DFT results

beta-gallium oxide (C2/m, monoclinic), Sn_Ga defect, charge +1, on the Ga site with 6 O at 1.94 to 2.07 Å, atom: O with 2 Ga at 1.86 to 1.98 Å and 1 Sn at 2.03 Å, 2.0 Å from the defect by HSE06 ΔSCF on r2SCAN geometries (remark: such values missed their lab check) => oxygen 1s core-electron binding energy minus its value at the same site in the defect-free lattice 0.76 eV, O 1s core-level binding energy shift relative to the average over O sites in the perfect crystal 0.53 eV
monoclinic (P21/c) HfO2 with La on 6.25% of the cation sites and Ta on 6.25% of the cation sites, stress-free, one quasi-random Hf28La2Ta2O64 cell by r2SCAN+rVV10 (remark: not checked against measurements) => energy referenced to the polar Pca21 structure -23.7 meV per formula unit
a 6-atom Rh cluster on monolayer 1T-PtSe2, unreacted with the surface by rev-vdW-DF2 (remark: the same calculation in r2SCAN+rVV10 missed its lab check; rests on an intact structure that is metastable against reacting with the surface; the flat form isn't level) => energy of the heaped or upright form less the flat-lying form -0.72 eV
H_i defect in amorphous In-Ga-Zn oxide, cation ratio In:Ga:Zn = 3:1:1, mean over sites, E_F = E_CBM, vs. ½H2 by hybrid DFT (HSE06) (remark: a learned potential made the glass; not checked against measurements) => E_f (q = +1) -0.96 eV, ΔE_f for q = -1, considering only hydridic H for q = -1 1.35 eV
IrF6 adsorbed on Si-terminated IrSi(011) (axes b < a < c) by RPBE//rev-vdW-DF2 (remark: the same calculation in rev-vdW-DF2 missed its lab check on binding energies) => ΔG of adsorption at 200 °C and a pressure of 10 Pa, harmonic adsorbate model -2.21 eV, ΔG of adsorption at 300 °C and a pressure of 10 Pa, harmonic adsorbate model -1.97 eV, ΔG of adsorption at 400 °C and a pressure of 10 Pa, harmonic adsorbate model -1.73 eV
amorphous In-Ga-Zn-O (In:Ga:Zn = 2:1:1), In atom (bonded to 4 O; 3.77 Å from the defect) at an O vacancy (charge 0; the missing O was bonded to 2 In, 1 Ga and 1 Zn; nearest metals Zn at 1.4 Å, In at 2.3 Å, In at 2.4 Å, Ga at 2.4 Å and Zn at 3.5 Å) by DFT (r2SCAN) (remark: not checked against measurements; a learned potential made the glass; it may ionize in a larger cell; with the core hole its sign may differ) => In 1s XPS binding energy shift (initial-state approximation) referenced to the mean of all In sites in the defect-free film 0.17 eV, In 1s binding energy shift in the initial-state approximation, relative to the same atom without the defect -0.01 eV
one N atom replacing one O atom in amorphous In-Ga-Zn oxide (In:Ga:Zn atomic ratio 5:1:3), O site originally coordinated by Zn (2.06 Å) and three In (2.09, 2.12, 2.46 Å), E_F at the CBM, referenced to ½N2 and ½O2 by HISS (remark: a learned potential made the glass; not checked against measurements, and a related check on crystals missed; one site in one model) => E_f (q = +1) 5.84 eV, E_f (q = -1) 4.08 eV
aqueous cleavage of the Si-Cl bond of Si(OSiH3)(OH)2-Cl (a cluster model of SiO2 with leftover Cl) by HF, with 3 extra explicit water molecules and 1 M etchant, via a direct route with no adduct, other than the lowest route identified by r2SCAN-D4/SMD//B3LYP-D4 (remark: this method missed its lab check) => largest free energy barrier at 25 °C measured from the reactants or any preceding minimum 42.4 kJ mol⁻¹
a 5-atom W cluster on W(110), unreacted with the surface by RPBE (remark: the same calculation in r2SCAN+rVV10 missed its lab check) => energy of the heaped or upright form less the flat-lying form 1.52 eV
detachment of PF2 from surface-bound Mo(PF2), with both PF2 and Mo staying adsorbed, on Mo(110) by rev-vdW-DF2 (remark: this method puts whole depositions too far uphill) => surface reaction energy ΔE, each adsorbate in its own cell -0.10 eV
amorphous HfO2 network, one N2 molecule, lowest-energy solute site in one amorphous cell, centred 1.96 Å from the nearest atom of the solute-free host, minimum solute–host separation r(N–O) = 2.23 Å by PBE0-D3(BJ) on r2SCAN+rVV10 geometries (remark: not checked against measurements; a learned potential made the glass; for the intact gas, which may also react with the glass) => insertion energy (from the gas phase, negative when bound) 1.81 eV
gas-phase reaction SeOCl⁻ → SeO + Cl⁻ by ωB97M-V//ωB97X-D3(BJ) (remark: not checked against measurements; a ground state's spin is unsure) => ΔE of dissociation at 0 K 0.83 eV
Na2AuSn3 (P63/mmc), r2SCAN structure by DFT-PBEsol => ballistic conductance per unit area across the (0001) plane 0.168 ×10¹⁵ S/m², ballistic conductance per unit area across the (10-10) plane 0.152 ×10¹⁵ S/m², ballistic conductance per unit area across the (11-20) plane 0.158 ×10¹⁵ S/m², ballistic conductance per unit area across the (10-11) plane 0.159 ×10¹⁵ S/m²
Al(hfac)(CH3)2 adsorbed on Al-terminated θ-CuAl2(001), hfac: hexafluoroacetylacetonate by rev-vdW-DF2 => shortest O-Al distance (adsorbate O, surface Al) 1.93 angstrom, shortest C-Al distance (adsorbate C, surface Al) 2.21 angstrom, longest Al–C bond in the adsorbed species 1.97 angstrom, longest Al–O bond in the adsorbed species 1.94 angstrom, longest O–C bond in the adsorbed species 1.46 angstrom, longest C-C bond length in the adsorbate 1.52 angstrom
free-standing brookite TiO2(001) slab with 6 cation layers, both surfaces with 1 × (2 F in place of one O) per 50 Å² cell each, indexed to a 9.2 Å × 5.4 Å × 5.1 Å cell by r2SCAN+rVV10 (remark: not checked against measurements; the k-mesh can miss a band edge) => ionisation energy (mean of both faces) 7.75 eV, electron affinity referenced to the mean vacuum level of the two surfaces 5.05 eV, theoretical VBM–CBM gap (counting any surface states) 2.69 eV
Be and Sn co-doped wurtzite GaN (8.33% and 8.33% of cation sites, respectively), fully relaxed, single Ga40Be4Sn4N48 SQS by r2SCAN+rVV10 => average Born effective charge of Ga perpendicular to the c axis 2.64 e, mean Born effective charge of gallium parallel to the c axis 2.79 e, average Born effective charge of Be perpendicular to the c axis 1.87 e, mean Born effective charge of beryllium parallel to the c axis 1.96 e, average Born effective charge of Sn perpendicular to the c axis 3.29 e, mean Born effective charge of tin parallel to the c axis 3.35 e
reaction 3 RuSi(s) + RuH2(PF3)4(g) → 4 RuP(s) + 3 SiF4(g) + H2(g) by r2SCAN+rVV10//rev-vdW-DF2 (remark: this method missed its lab check, putting depositions too far uphill) => ZPE-uncorrected reaction energy (electronic energies only) -8.93 eV, ΔG_rxn (200 °C, each gas at 1 bar) -11.00 eV, ΔG_rxn (300 °C, each gas at 1 bar) -11.39 eV, ΔG_rxn (400 °C, each gas at 1 bar) -11.78 eV
surface-bound Al(N(CH3)2)Cl2 on Al3Ti (110), Al-terminated by r2SCAN+rVV10//rev-vdW-DF2 (remark: the same calculation in rev-vdW-DF2 missed its lab check) => ΔE_ads (negative for stable adsorption) -2.61 eV, reaction energy of formation from solid aluminum and the gases CH4, NH3, HCl and H2 -2.98 eV
reaction Al(CH3)(Cp)* → Al(Cp)* + CH3* on Al/Ir-terminated IrAl(110) by optB88-vdW//rev-vdW-DF2 (remark: the same calculation in rev-vdW-DF2 missed its lab check) => reaction barrier measured from the adsorbed reactant 1.45 eV
amorphous In-Ga-Zn oxide (In:Ga:Zn = 5:1:6), hydroxyl's H at interstitial H (charge +1) by DFT (r2SCAN) (remark: such values missed their lab check, which had only other elements; a learned potential made the glass; some sites include a lasting rearrangement of the glass) => magnitude of the ²H NQCC C_Q, 16-site average 0.248 MHz, lowest absolute value of C_Q(²H) across 16 sites 0.161 MHz, highest absolute value of C_Q(²H) across 16 sites 0.304 MHz, spread (1 s.d.) in the absolute value of the nuclear quadrupole coupling constant C_Q of ²H among 16 sites 0.045 MHz, ²H C_Q magnitude (mean of the 8 sites on O bonded to 2 In and 1 Zn) 0.249 MHz, ²H C_Q magnitude (mean of the 5 sites on O bonded to 1 In and 2 Zn) 0.240 MHz
Si-H-terminated α-cristobalite SiO2(101) (4.9 groups/nm²), reaction Si-H* + aniline → Si-NHPh* + H2, 1.63 nm² slab cell, gas phase at 10 Pa by transition-state theory on ωB97M-V//r2SCAN+rVV10 (remark: r2SCAN+rVV10 missed its lab check on sticking probabilities) => Arrhenius activation energy of the reaction from the adsorbed state at 250 °C 1.89 eV, decadic logarithm of the rate coefficient in s⁻¹ for reaction out of the adsorbed state at 250 °C -6.3, log10 of the back-reaction rate constant in s⁻¹ at 250 °C -13.4, log10 of the reaction probability at 250 °C -19.0
silicon, nearest-neighbor Zn_Si–Zn_Si pair, charge -1, spin 1/2, about C2h symmetry, nucleus: Si with 4 Si at 2.34 to 2.36 Å, 3.8 Å from the atom with the most spin, mean of 4 alike by r2SCAN on HSE06 geometries (remark: probably depends on the cell's size) => spin density integrated over the atom's Voronoi cell 0.011 electrons
a free-standing (001) film of 12 cation layers cut from polar orthorhombic (Pca21) ZrO2, polar axis c, bare, faces named by its polarization as cut by PBEsol on r2SCAN+rVV10 geometries (remark: not checked against measurements) => ΔE_bulk of the parent phase relative to the m-phase (P21/c) 52.3 meV per cation
T-phase (P4mm) KNbO3 (001) layer between two grounded V (001) contacts, film: 17 cation layers, termination: NbO2, electrodes: V (bcc) strained to the film, model: abrupt single-domain by LDA on r2SCAN+rVV10 geometries (remark: not checked against measurements; the electrode is strained by up to 5.8%; sensitive to spin; carriers spilled into the film in r2SCAN+rVV10, so barriers and fields reflect a pinned band edge, not the interface) => E_⊥ in the film (normal to the film plane, negative if opposing P) -2.1 MV/cm
the gas-phase reaction Si(CH3)3(NHSi(CH3)3) + cyclo[CH2SiH2CH2SiH2] → Si(CH3)3(CH2SiH2CH2SiH2NHSi(CH3)3), second reactant: a molecular model of a carbosilane ring of two Si; surface modeled: a low-k organosilicate by transition-state theory with Eckart tunneling on r2SCAN-D4//ωB97X-D3(BJ) (remark: not checked against measurements) => log10 of the bimolecular rate constant in cm³/(molecule·s) at 100 °C (high-pressure limit) -40.5, log10 of the bimolecular rate constant in cm³/(molecule·s) at 200 °C (high-pressure limit) -35.5, log10 of the bimolecular rate constant in cm³/(molecule·s) at 300 °C (high-pressure limit) -32.3, log10 of the bimolecular rate constant in cm³/(molecule·s) at 400 °C (high-pressure limit) -30.0
water interstitial (H2O or 2 OH) in amorphous In-Ga-Zn oxide of atomic ratio In:Ga:Zn = 3:1:2, charge 0, as two hydroxyls, with O bonded to Zn at 2.05 Å, In at 2.23 Å, In at 2.36 Å, and O bonded to In at 2.07 Å, In at 2.15 Å by DFT (r2SCAN) (remark: a learned potential made the glass) => highest harmonic vibrational frequency of the defect atoms (host fixed) 3653 cm⁻¹, mean QTAIM charge of those O atoms -1.27 e
CH3CHNCH3(a) → CH3CNCH3(a) + H(a) on NiSi(111)-Ni/Si by r2SCAN+rVV10//rev-vdW-DF2 (remark: not checked against measurements) => surface reaction energy ΔE, each adsorbate in its own cell -0.07 eV
amorphous hydrogenated silicon carbide (a-SiC:H) containing 42 at.% hydrogen (Si40C44H60 model), reaction Si-C + HF → Si-F + H-C of one molecule with one Si-C bond, mean from a sample of 3 typical bonds by rev-vdW-DF2 on r2SCAN+rVV10 geometries (remark: barely checked against measurements; the glass is a bond-switching model; probably about 0.2 eV too low, to judge by coupled cluster on molecules; at some sites a higher saddle may lie on the way) => relative TS energy ΔE_TS (w.r.t. the gas-phase reactant and guest-free glass) 1.89 eV, E_a (from the molecule's lowest state next to the bond) 1.80 eV
Ru(CO)2(ads) → Ru(CO)(ads) + CO(ads) on O-covered Ru(0001), initial O coverage 11.8 atoms nm⁻², surface cell area 1.02 nm² by optB88-vdW//rev-vdW-DF2 (remark: this method puts whole depositions too far uphill) => surface reaction energy ΔE, each adsorbate in its own cell -0.16 eV
oxygen-vacancy–fluorine complex near the interface of an amorphous HfO2 film on amorphous In2O3, z = 1.0 Å into amorphous HfO2, with z = 0 at interface 1 by HISS (remark: one site in one model; shallow levels aren't counted) => charge state stable throughout the band gap of amorphous In2O3 1 e
first saddle point along the path for aqueous-phase Si–N cleavage by HF2⁻ in a Si(NHSiH3)(NH2)2–NHSiH3 cluster representing silicon nitride, 3 further explicit waters, etchant at 1 mol/L, associative path; at this point: Si-F forms by B3LYP-D4/C-PCM => internuclear distance of the scissile Si–N bond to the leaving group 1.710 angstrom, magnitude of the imaginary frequency ν‡ 95 cm⁻¹, silicon–fluorine separation along the forming bond 2.419 angstrom, angle between the incoming and leaving groups at the reaction center 81 °
a-InGaZnO4 cooled at a rate of 3 × 10¹² K/s, Ga atom (bonded to 5 O; 3.11 Å from the defect) at an O vacancy (charge +2; the missing O was bonded to 1 Ga and 2 Zn; nearest metals Ga at 2.0 Å, Zn at 2.1 Å, Zn at 2.7 Å, Ga at 3.1 Å and Ga at 3.1 Å) by LAK on r2SCAN geometries (remark: such values missed their lab check; a learned potential made the glass; the structure isn't a minimum in HSE06; includes a lasting rearrangement of the glass) => ⁷¹Ga quadrupole coupling constant (C_Q) -19.9 MHz